r²SCAN run on KGa(SeO3)2 [No. 62], temperature: 600 K finished: frequency at 50% cumulative lattice thermal conductivity for 100 nm grains = 61 1/cm, frequency at 90% cumulative lattice thermal conductivity for 100 nm grains = 200 1/cm
r²SCAN+U run on CuMn(PO4)2 [P21/m], at 300 K finished: frequency at 50% cumulative lattice thermal conductivity for 100 nm grains = 88 1/cm, frequency at 90% cumulative lattice thermal conductivity for 100 nm grains = 331 1/cm
r²SCAN+U run on Ba3CaFe2O9 [P63/mmc], at 600 K finished: frequency at 50% cumulative lattice thermal conductivity for 100 nm grains = 65 1/cm, frequency at 90% cumulative lattice thermal conductivity for 100 nm grains = 322 1/cm
r²SCAN run on palladium gallium chromium oxide (PdGaCrO6) [No. 102], temperature: 600 K finished: frequency at 50% cumulative lattice thermal conductivity for 100 nm grains = 112 1/cm, frequency at 90% cumulative lattice thermal conductivity for 100 nm grains = 253 1/cm
r²SCAN+rVV10 run on gallium telluride (Ga7Te10) [No. 155], temperature: 600 K finished: frequency at 50% cumulative lattice thermal conductivity for 100 nm grains = 21 1/cm, frequency at 90% cumulative lattice thermal conductivity for 100 nm grains = 65 1/cm
r²SCAN+rVV10 run on MnIn2Se2S2 [C2], at 600 K finished: frequency at 50% cumulative lattice thermal conductivity for 100 nm grains = 38 1/cm, frequency at 90% cumulative lattice thermal conductivity for 100 nm grains = 75 1/cm
r²SCAN run on Ba2AgTeO6 [I4/m], at 300 K finished: frequency at 50% cumulative lattice thermal conductivity for 100 nm grains = 65 1/cm, frequency at 90% cumulative lattice thermal conductivity for 100 nm grains = 177 1/cm
r²SCAN run on Rh2S3 [Pbcn], at 600 K finished: frequency at 50% cumulative lattice thermal conductivity for 100 nm grains = 98 1/cm, frequency at 90% cumulative lattice thermal conductivity for 100 nm grains = 164 1/cm
r²SCAN+rVV10 run on SrIn2S4 [Cccm], at 300 K finished: frequency at 50% cumulative lattice thermal conductivity for 100 nm grains = 48 1/cm, frequency at 90% cumulative lattice thermal conductivity for 100 nm grains = 142 1/cm
r²SCAN run on barium copper oxide (Ba3Cu2O5) [No. 71], temperature: 300 K finished: frequency at 50% cumulative lattice thermal conductivity for 100 nm grains = 76 1/cm, frequency at 90% cumulative lattice thermal conductivity for 100 nm grains = 242 1/cm
r²SCAN run on magnesium manganese vanadium sulfide (MgMnVS4) [No. 44], temperature: 300 K finished: frequency at 50% cumulative lattice thermal conductivity for 100 nm grains = 63 1/cm, frequency at 90% cumulative lattice thermal conductivity for 100 nm grains = 160 1/cm
r²SCAN run on barium copper oxide (BaCuO2) [No. 63], temperature: 300 K finished: frequency at 50% cumulative lattice thermal conductivity for 100 nm grains = 73 1/cm, frequency at 90% cumulative lattice thermal conductivity for 100 nm grains = 248 1/cm
r²SCAN run on melilite-type Gd2Be2GeO7, temperature: 300 K finished: frequency at 50% cumulative lattice thermal conductivity for 100 nm grains = 70 1/cm, frequency at 90% cumulative lattice thermal conductivity for 100 nm grains = 279 1/cm
r²SCAN+rVV10 run on BaSrAs2 [P-62m], at 300 K finished: frequency at 50% cumulative lattice thermal conductivity for 100 nm grains = 59 1/cm, frequency at 90% cumulative lattice thermal conductivity for 100 nm grains = 110 1/cm
r²SCAN run on Sr2Fe2OS2F2 [I4/mmm], at 300 K finished: frequency at 50% cumulative lattice thermal conductivity for 100 nm grains = 83 1/cm, frequency at 90% cumulative lattice thermal conductivity for 100 nm grains = 259 1/cm
r²SCAN run on strontium aluminum iridium oxide (Sr6AlIr2O12) [No. 12], temperature: 300 K finished: frequency at 50% cumulative lattice thermal conductivity for 100 nm grains = 69 1/cm, frequency at 90% cumulative lattice thermal conductivity for 100 nm grains = 200 1/cm